Crystal	Symmetry	Theory	Remark	Result
Rb3AcPu2O9	C2	r2SCAN+U	-	absolute value of the spin moment μS at the Pu site (SOC included) 1.84 μ_B
Ca2ZnIn3	Pmm2	r²SCAN	metallic, and in good metals electrons carry most of the heat	ratio of bulk to shear moduli (K/G) 1.43; longitudinal sound velocity 3.98 km s⁻¹; sound velocity vT (shear mode) 2.39 km s⁻¹; mean acoustic wave velocity 2.65 km s⁻¹; θD 268 K; minimum lattice contribution to the thermal conductivity 0.56 W m⁻¹ K⁻¹
Cs2Zn(N3)4	Pca21	r²SCAN	-	ratio of bulk to shear moduli (K/G) 2.36; longitudinal sound velocity 2.61 km s⁻¹; sound velocity vT (shear mode) 1.36 km s⁻¹; mean acoustic wave velocity 1.52 km s⁻¹; θD 172 K; minimum lattice contribution to the thermal conductivity 0.43 W m⁻¹ K⁻¹
CsTl(BH4)2	R-3m	r²SCAN	-	electron DOS mass mde 2.3 m_e; Nc at room temperature 8.5e+19 cm⁻³; energy offset of the second conduction band from the first 0.63 eV; valence-band hole effective mass 2.6 m_e; m*_DOS,h 7.9 m_e; effective density of states at the valence band edge at room temperature 5.6e+20 cm⁻³
Sr3Pt4Zn4	Immm	r²SCAN	-	absorptive part of the interband relative permittivity at 3 eV 9.8; absorptive part of the interband relative permittivity at 5 eV 3.9
SrIn4Ga	Cmcm	r²SCAN	-	absorptive part of the interband relative permittivity at 0.5 eV 137; absorptive part of the interband relative permittivity at 0.75 eV 96; absorptive part of the interband relative permittivity at 1 eV 62; absorptive part of the interband relative permittivity at 1.25 eV 46; absorptive part of the interband relative permittivity at 1.5 eV 40; absorptive part of the interband relative permittivity at 2 eV 25
Pt8GaAl2	Immm	r²SCAN	-	average net Bader charge per Pt atom -0.68 e; average net Bader charge per Ga atom 0.99 e; average net Bader charge per Al atom 2.23 e
TaNiTe5	Cmcm	r2SCAN+rVV10	-	orbital-resolved DOS at EF for Ni 3d (eV⁻¹ per Ni atom) 0.24; orbital-resolved DOS at EF for Ta 5d (eV⁻¹ per Ta atom) 0.25; orbital-resolved DOS at EF for Te 5s (eV⁻¹ per Te atom) 0.009; orbital-resolved DOS at EF for Te 5p (eV⁻¹ per Te atom) 0.25
CuAuAl2	Pmm2	r²SCAN	-	450 nm reflectance 67 %; 550 nm reflectance 69 %; 633 nm reflectance 71 %; 650 nm reflectance 71 %
BiSb7Te12	C2/m	r2SCAN+rVV10	-	avg. Bader vol. (Bi) 26.9 Å³; avg. Bader vol. (Sb) 25.8 Å³; avg. Bader vol. (Te) 37.9 Å³
NiOsF6	R-3	r2SCAN+U shifted to the HSE06 gap	-	long-wavelength index of refraction 1.69; high-frequency dielectric constant 2.85; refractive index at 589 nm 1.73; zero-frequency electronic birefringence Δn(0) 0.038; birefringence Δn at 589 nm 0.054; direct-transition absorption onset at α = 1 × 10⁴ cm⁻¹ 2.33 eV
K4Mo3O7(O2)4·2H2O	P-1	r2SCAN shifted to the HSE06 gap	-	n(589 nm, E nearly ⊥ ac) 1.80; refractive index n at 9° from [100] (λ = 589 nm) 1.82; refractive index at 589 nm at 11° to the c axis 1.85